{"compound": "gas-phase formation of IrH₂F₄ and HF from IrHF₅ and H₂ by protonolysis", "method": "r²SCAN-D4//ωB97X-D3(BJ)", "remark": "the same calculation in ωB97M-V missed its lab check on activation energies; one step's saddle wasn't found in DFT; a far lower saddle may exist; strong spin-orbit coupling is left out", "doublet-path TS enthalpy at 298 K, elementary step 1 of 2, from separated reactants [kJ/mol]": 174.5}